Simulation summary

## GaZnAgTe₃ (Cm, no. 8)
r²SCAN results
r2SCAN-calculated ε_inf: 9.46